First-principles data

Calculations on a silicon vacancy near the interface of SiO2 with the two polar faces of 4H-SiC in model 3 (5.8 Å into 4H-SiC from interface 1 (Si face, (0001), 4H-SiC/SiO2), site bonded to 4 C) with DFT-HSE06 (remark: one site in one model; this method missed its lab check) yield a vertical (-1 → -2) level relative to the valence band maximum of 4H-SiC of 2.88 eV, a structural relaxation energy after vertical charging, q = -1 to q = -2 of 0.38 eV, a vertical (-2 → -1) level relative to the valence band maximum of 4H-SiC of 2.13 eV, a structural relaxation energy after vertical charging, q = -2 to q = -1 of 0.37 eV and a mass-weighted atomic displacement on charge capture or emission, ΔQ (-1/-2) of 1.0 amu^½ Å.
With DFT-r2SCAN, we obtain for an In atom (with a share of the trapped electrons; neighbours O at 2.07, 2.17, 2.21 and 2.59 Å; nearest metal In at 2.76 Å; 4.67 Å from the defect) at interstitial H (charge -1; as a hydroxyl; nearest metals Ga at 2.5 Å, In at 2.5 Å, In at 2.9 Å, In at 2.9 Å and Ga at 2.9 Å) in amorphous In-Ga oxide (In:Ga = 2:1) (remark: such values missed their lab check, which had only other elements; a learned potential made the glass; metals trap two of the electrons, and in HSE06 such forms are almost never as stable as charge +1; includes a lasting rearrangement of the glass) a ¹¹⁵In C_Q of -366 MHz and an asymmetry parameter of the nuclear quadrupole interaction of 0.61.